DFT results

Cu2YLaO2Te2 [P4mm, #99], neutral Cu antisite on the Y site, 32-site supercell by DFT (PBEsol) (remark: doubtful) => net spin moment of the cell 0.221 μB, largest spin moment on one atom 0.157 μB
KRb3H4 [Pm-3m, #221], substitutional O impurity at the H site (next to 2 K and 4 Rb), substituted fraction x = 1/16 by r2SCAN meta-GGA => net spin moment of the cell 1 μB, largest spin moment on one atom 0.651 μB
In4AlSb5 [I-4], Ti substituting for Al, 1 in 4 by DSH => net spin moment of the cell 1 μB
tetragonal TiSrO3 [I4/mcm, #140], substitutional Ag impurity at the Ti site, substituted fraction x = 1/8 by optB86b-vdW (remark: doubtful) => net spin moment of the cell 0.095 μB, largest spin moment on one atom 0.031 μB
NiKFr2F6 [I4/mmm, #139], neutral Ni self-interstitial, 30-site supercell by EV93 (remark: doubtful: the moment doesn't fit the electron count, so bands are partly filled on this k-mesh) => net spin moment of the cell 6.427 μB, largest spin moment on one atom 1.722 μB
Cr3KO8 [P-1, #2], neutral missing O atom (site 2 of 3), 36-site supercell by r2SCAN meta-GGA => net spin moment of the cell 11 μB, largest spin moment on one atom 2.406 μB
BiAgBaSe3 [P2_1/m, #11], substitutional Sn impurity at the Bi site, substituted fraction x = 1/4 by optB88-vdW (remark: doubtful) => net spin moment of the cell 0.388 μB, largest spin moment on one atom 0.069 μB
AlIn2ScN4 [P2/m, #10], substitutional C impurity at the N site (next to 2 Al, 3 In and 1 Sc), substituted fraction x = 1/16 by r2SCAN meta-GGA (remark: doubtful) => net spin moment of the cell 0.336 μB, largest spin moment on one atom 0.101 μB
TlIn4I5 [Immm], neutral I vacancy (site 1 of 3), 30-atom cell by vdW-DF-C09 => net spin moment of the cell 0.956 μB, largest spin moment on one atom 0.120 μB
InRuZrSc [P4mm, #99], substitutional Hf impurity at the Sc site, substituted fraction x = 1/8 by r2SCAN meta-GGA (remark: doubtful) => net spin moment of the cell 0.127 μB, largest spin moment on one atom 0.015 μB
LiFrPo [P4/nmm, #129], neutral H at an interstitial site, 24-site supercell by optB86b-vdW (remark: doubtful: the moment doesn't fit the electron count, so bands are partly filled on this k-mesh) => net spin moment of the cell 0.846 μB, largest spin moment on one atom 0.123 μB
Li2CoSnS4 [Pc], neutral Sn vacancy, 32-atom cell by DFT-LDA => net spin moment of the cell 15.9 μB, largest spin moment on one atom 2.456 μB
AlGa2Sb3 [P6_3mc, #186], neutral missing Sb atom (next to 3 Al and 1 Ga), 36-site supercell by DFT-LDA (remark: doubtful) => net spin moment of the cell 0.350 μB, largest spin moment on one atom 0.068 μB
V2NbMoTe8 [Pmm2], Sn substituting for V (site 1 of 2), 1 in 4 by r2SCAN+rVV10 (remark: doubtful) => net spin moment of the cell 5.17 μB
orthorhombic CaTiO3 [Pnma], Sc substituting for Ti, 1 in 8 by r2SCAN+D3(BJ) (remark: doubtful: the moment doesn't fit the electron count, so bands are partly filled on this k-mesh) => net spin moment of the cell 0.900 μB, largest spin moment on one atom 0.065 μB
CrAgP2S6 [P2/c, #13], substitutional Cd impurity at the Ag site, substituted fraction x = 1/4 by DFT-LDA (remark: not the ground state) => net spin moment of the cell 11 μB, largest spin moment on one atom 3.000 μB